A nickel-for-rhodium substitution in RhCoCuAl$_3$ (C2) (1 of 4 replaced) was studied in r²SCAN, where its N(E) within ~0.4 eV of E$_F$ equals 0.429 states/eV per atom. Within MACE-MPA-0 (machine-learned potential), LaAgOSe (P4/nmm) is found to have an atomic volume of 20.1 Å³/atom. Within HSE06+D3(BJ), a 2D slab of MgSn$_7$O$_8$ (Amm2) (1-layer-thick film) (remark: doubtful) is found to have an ionization potential (IP) of 5.63 eV. In2TaNbO8 (C2) was studied in LDA (remark: doubtful: it includes the strain energy of another functional's geometry), where its energy of mixing ΔE$_{mix}$ (reference states: InTaO$_4$ and InNbO$_4$, both in space group C2) equals 0.618 meV atom⁻¹. A neutral interstitial oxygen atom in Sr$_2$MgAu$_4$Ge$_3$ (P$\bar{4}$m2) (periodic cell with 30 atoms) was studied in HSE06, where its N(E) within ~0.4 eV of E$_F$ equals 0.315 states/eV per atom. Mg$_2$ZnBN$_3$ (P6$_3$/mmc) was studied in MACE-MPA-0 (machine-learned potential), where its stiffness matrix element C44 equals 35.36 GPa and its Poisson's ratio (Hill) equals 0.307. Within GGA-PBEsol, the (11$\bar{2}$0) facet of KGdTe$_2$ (R$\bar{3}$m) (d$_{slab}$ = 8.9 Å) is found to have a max. atomic spin moment m$_s$ of 6.974 μB. The (010) facet of Ca$_2$AuGe$_2$ (C2/m) (d$_{slab}$ = 4.4 Å) was studied in optB88-vdW (remark: doubtful: it includes the strain energy of another functional's geometry), where its surface energy σ equals 1.05 J/m^2. A hafnium-for-tantalum substitution in Zr$_3$Ta$_2$C$_5$ (C2/m) (1 of 6 replaced) was studied in HSE06, where its energy of substitution equals -0.57 eV. Within r²SCAN, neutral antisite hafnium on the molybdenum sublattice in Hf$_2$MoN$_3$ (P$\bar{6}$m2) (periodic cell with 48 atoms) is found to have an average nearest-neighbor outward relaxation at the defect site of 0.044 Å and a maximum atomic displacement in the host lattice of 0.050 Å. A film with its surfaces parallel to the (110) planes of Pd$_2$AuBi (≈9-Å-thick layer) was studied in HSE06, where its computed band gap equals 0.00 eV. V2MoFe (Fm-3m) was studied in vdW-DF2, where its N(E) within ~0.4 eV of E$_F$ equals 0.846 states/eV per atom. A neutral silicon vacancy in MgRh$_2$Si (Cmcm) (periodic cell with 24 atoms) was studied in TM, where its N(E) within ~0.4 eV of E$_F$ equals 0.595 states/eV per atom. A film with its surfaces parallel to the (11$\bar{2}$0) planes of InAu$_2$SbBi$_2$ (thickness: approx. 9 Å, indexing: ordered cell, substitution: Al for outermost In) was studied in GGA-PBEsol, where its computed band gap equals 0.00 eV. A strontium-for-rubidium substitution (site 1 of 3) in Rb$_3$KAu$_2$Sb$_2$ (Pm) (1 of 12 replaced) was studied in HSE06, where its computed width of the largest electronic gap close to E$_F$ equals 1.405 eV and its computed occupied-unoccupied gap equals 0.000 eV. Within r²SCAN, the (001) facet of Co$_5$Pd$_2$ (C2/m) (d$_{slab}$ = 15.1 Å) is found to have a mean nearest-neighbour (NN) spacing of 2.472 Å, a z$_{max}$ − z$_{min}$ of the slab's atomic positions of 14.02 Å and a shortest interatomic distance of 2.418 Å.